DFT results

At the GGA-PBEsol level, In<sub>4</sub>NPSb<sub>2</sub> (R3m) (biaxially strained by +3% in the (0001) plane) shows a density of states within about 0.2 eV of the Fermi level of 0.137 states/eV per atom, an energy relative to the unstrained cell of 12.08 meV/atom and a mean in-plane stress, positive in tension of 2.409 GPa.
At the HSE level, AuRuSr<sub>2</sub>Zn<sub>6</sub> (C2/m) (remark: doubtful) shows a calculated band gap of 0.00 eV.
According to PBEsol+DMFT, RuFe3Al4 (P4/mmm) has a largest lasting moment of a d shell in the paramagnet of 0.705 μB, a largest instantaneous moment of a d shell of 1.780 μB and a mass enhancement of the quasiparticles of 1.741.
According to HSE, CaCuO2 (P4/mmm) (+1.8% shear strain between [001] and [100]) has a calculated band gap of 0.00 eV. In the lab, unstrained CaCuO2 (P4/mmm) shows a band gap of 1.5 eV.